First-principles data

Zn2InAl2 in I4/mmm, (100) surface, 4.0 Å film by LDA (remark: doubtful: it includes the strain energy of another functional's geometry) → specific surface energy 1.01 J m⁻²